Simulation summary

## indium sulfide (In2S3) (space group I41/amd, No. 141), As_S defect (site 1 of 3), 1 in 24
DFT (PBEsol) results
remark: doubtful
total spin moment ms of the cell: 0.333 μ_B
highest spin moment of any atom: 0.107 μ_B

## FrKCl2 (space group R-3m, No. 166), neutral Li_i defect, 28-atom cell
DFT (PBEsol) results
remark: doubtful: the moment doesn't fit the electron count, so bands are partly filled on this k-mesh
total spin moment ms of the cell: 0.750 μ_B
highest spin moment of any atom: 0.056 μ_B

## corundum-type gallium oxide, Pd_Ga defect, 1 in 16
DFT (PBEsol) results
total spin moment ms of the cell: 1 μ_B
highest spin moment of any atom: 0.540 μ_B

## ordered Mg0.75Hg0.25Se (space group Pmn21, No. 31), Au_Hg defect, 1 in 4
DFT (r2SCAN) results
total spin moment ms of the cell: 1 μ_B
highest spin moment of any atom: 0.268 μ_B

## HInO2 (space group P213, No. 198), Cd_In defect, 1 in 8
r²SCAN+rVV10 results
total spin moment ms of the cell: 1 μ_B
highest spin moment of any atom: 0.135 μ_B

## ordered AlAs0.25Sb0.75 (space group P3m1, No. 156), neutral Al_As defect, 72-atom cell
r²SCAN+D3(BJ) results
remark: doubtful: the moment doesn't fit the electron count, so bands are partly filled on this k-mesh
total spin moment ms of the cell: 1.5 μ_B
highest spin moment of any atom: 0.234 μ_B

## NaMn3O6 (space group C2/m, No. 12), S_O defect (site 1 of 2), 1 in 18
DFT (LDA) results
total spin moment ms of the cell: 24 μ_B
highest spin moment of any atom: 2.525 μ_B

## α-UH2O4, N_O defect (2-fold site), 1 in 24
DFT (r2SCAN) results
total spin moment ms of the cell: 1 μ_B
highest spin moment of any atom: 0.408 μ_B